Computed values

Within BLYP, D019 Ni3In is found to have a density of states within about 0.2 eV of the Fermi energy of 1.080 states/eV per atom, a spin polarisation of the electronic states near the Fermi level of -43.28 % and a largest local magnetic moment (spin contribution) of 0.174 μ_B.
Within DFT-PBEsol, Co5AlSi4 (P4/mmm) (remark: doubtful) is found to have a spin polarisation of the electronic states near the Fermi level of -25.07 %.
Within HSEsol, Pd5Cu3 (P4/mmm) is found to have a V/N of 13.4 A^3/atom.
Within DFT-r2SCAN, V2WSiGe5 (P1, triclinic) (-3.6% uniaxial strain parallel to [010]) is found to have a density of states within about 0.2 eV of the Fermi energy of 0.471 states/eV per atom, an elastic strain energy of 18.06 meV/atom and an applied uniaxial stress (σ > 0 for tension) of -11.52 GPa.
Hf4CN (I-4m2, tetragonal) (same cell size and shape as Ti4CN) was studied in N12, where its density of states within about 0.2 eV of the Fermi energy equals 0.410 states/eV per atom.
Within DFT-HSE06, TaMoC2 (P-6m2, hexagonal) is found to have an E_form of -0.22 eV atom⁻¹.
Within DFT-PBEsol, Al5GaP5As (Pmm2, orthorhombic) is found to have a harmonic average of the effective mass of holes over crystal directions of 0.326 mₑ.
Within OFR2, SrCuO2 (Cmcm) (+2% uniaxial strain along [010]) is found to have a density of states within about 0.2 eV of the Fermi energy of 0.575 states/eV per atom, a spin polarisation of the electronic states near the Fermi level of -13.65 % and a largest local magnetic moment (spin contribution) of 0.377 μ_B.
Co3Ag4Cu (P2/m) was studied in DFT-PBEsol, where its density of states within about 0.2 eV of the Fermi energy equals 0.917 states/eV per atom, its spin polarisation of the electronic states near the Fermi level equals -64.20 % and its largest local magnetic moment (spin contribution) equals 1.764 μ_B.
LuHgPb (P63/mmc, hexagonal) was studied in MACE-MPA-0 (machine-learned potential) (remark: without LO-TO splitting), where its highest optical phonon frequency at Γ equals 96 1/cm.
Au2InSeS2 (Cc, monoclinic) was studied in DFT-r2SCAN, where its density of states within about 0.4 eV of the Fermi energy equals 0.195 states/eV per atom.
Within DFT-HSE06, Ag3VSSe3 (R3m) is found to have a computed minimum direct band gap of 1.780 eV, a VRH shear modulus G of 8.55 GPa, a Young's modulus (Voigt–Reuss–Hill average) of 22.44 GPa, an elastic stiffness constant C11 of 29.21 GPa, an elastic stiffness constant C12 of 12.48 GPa and an elastic stiffness constant C13 of 16.27 GPa.
Within vdW-DF3-opt1, ScAu2Ga7 (I4/mmm, tetragonal) is found to have a density of states within about 0.2 eV of the Fermi energy of 0.351 states/eV per atom.
iron palladium (Pm-3m, cubic) was studied in MACE-MPA-0 (machine-learned potential) (remark: not the ground state), where its E_form equals 0.06 eV atom⁻¹.
Within DFT-HSE06, Os3Si (Fm-3m, cubic) is found to have a density of states within about 0.2 eV of the Fermi energy of 0.524 states/eV per atom, a mean Fermi speed of 2.243 10⁵ m/s, an elastic stiffness constant C11 of 167.2 GPa, an elastic stiffness constant C12 of 425.1 GPa and an elastic stiffness constant C44 of 109.5 GPa.
CrPtF6 (P-1) (spins ferromagnetic) was studied in HISS, where its largest local magnetic moment (spin contribution) equals 2.504 μ_B.
Y3Ru2Zn4 (C2/m, monoclinic) (ε_biax = +2% in the (001) plane) was studied in DFT-HSE06, where its density of states within about 0.2 eV of the Fermi energy equals 0.469 states/eV per atom, its elastic strain energy equals 5.087 meV/atom and its mean in-plane stress σ∥ (positive = tensile) equals 2.054 GPa.
C2Cl16Si6 (P-1, triclinic) was studied in GAM (remark: doubtful), where its average electron effective mass equals 1.60 mₑ.
Within DFT-PBEsol, Hf3CoNi2Si3 (P3m1, trigonal) (+4.5% uniaxial strain parallel to [0001]) is found to have a density of states within about 0.2 eV of the Fermi energy of 0.660 states/eV per atom, an elastic strain energy of 12.41 meV/atom and an applied uniaxial stress (σ > 0 for tension) of 4.910 GPa.
Within PET-OMat-S (machine-learned potential), YCo2Ga2 (I4/mmm) is found to have an E_form of -0.42 eV atom⁻¹.
Ba2Bi2O5 (P21/c, monoclinic) (-0.75% uniaxial strain parallel to [010]) was studied in DFT (LDA), where its harmonic average of the effective mass of holes over crystal directions equals 1.453 mₑ.
K2CrSiO5 (Pmmn) was studied in PBE+U, where its total magnetic moment per atom equals 0.22 μ_B/atom.
SiGe3 (I-42d, tetragonal) was studied in DFT-PBEsol, where its V/N equals 22.0 A^3/atom.
Ca3HfSnO7 (I4mm, tetragonal) was studied in G0W0+BSE, where its index of refraction at 589 nm (excitons included) equals 1.945.
Within DFT-r2SCAN, AgCuIn (P-6m2) (at 3 GPa) is found to have a V/N of 16.6 A^3/atom.
Within DFT-PBEsol, BiVSe4 (Pnna) is found to have an E_form of -0.32 eV atom⁻¹.
LuNiGa5 (P4/mmm, tetragonal) (ε_biax = +3% in the (001) plane) was studied in DFT-r2SCAN, where its lattice parameter along the a axis equals 4.312 angstrom, its lattice parameter c equals 6.499 angstrom, its density equals 8.000 g cm⁻³, its average nearest-neighbor distance ⟨dNN⟩ equals 2.625 angstrom, its shortest bond length from Ni to its first coordination sphere equals 2.507 angstrom and its maximum first-shell bond length around nickel equals 2.507 angstrom.
Within DFT-r2SCAN, CaIrNi (Imma, orthorhombic) is found to have a V/N of 16.4 A^3/atom.
CsCrSb2S7 (C2, monoclinic) (parallel (FM) spin order) was studied in DFT (LDA) (remark: doubtful: the cell isn't fully relaxed), where its V/N equals 27.1 A^3/atom.
Within DFT-r2SCAN, CaRhC (P42/mmc, tetragonal) is found to have a density of 5.128 g cm⁻³, an average nearest-neighbor distance ⟨dNN⟩ of 2.135 angstrom, a lattice parameter along the a axis of 3.840 angstrom, a lattice parameter c of 6.806 angstrom and an avg. NN distance at the C site (2 neighbors) of 1.920 angstrom.
manganese fluorotitanate (Fm-3m, cubic) (ε_biax = -1.5% in the (111) plane) was studied in optB88-vdW, where its computed band gap equals 1.16 eV.
Ba2CaRuSe6 (I4/m) (+2.4% biaxial strain in the (001) plane) was studied in SevenNet-0 (machine-learned potential), where its elastic strain energy equals 9.332 meV/atom and its mean in-plane stress σ∥ (positive = tensile) equals 2.101 GPa.